* Ga<sub>2</sub>CS in P3m1: PET-OMAD-S (machine-learned potential) shear modulus (VRH average) 55.62 GPa, polycrystalline Young's modulus (Hill) 138.2 GPa, elastic constant C<sub>11</sub> 210.7 GPa, elastic constant C<sub>12</sub> 62.44 GPa, elastic constant C<sub>13</sub> 30.18 GPa, elastic constant C<sub>33</sub> 155.7 GPa
* Cr2MnPt3Ni2 in Cmmm: PET-OMat-S (machine-learned potential) (remark: not the ground state; without LO-TO splitting) ω<sub>max</sub>(Γ) 241 cm⁻¹
* AlIn<sub>2</sub>P<sub>2</sub>As in P3m1: DFT-PBE softest optical mode frequency at q = 0 (negative if unstable) 43.62 cm⁻¹
* Ti<sub>2</sub>LaCaO<sub>6</sub> in Fm-3m: PBE+U+SOC theoretical band-gap energy 0.0 eV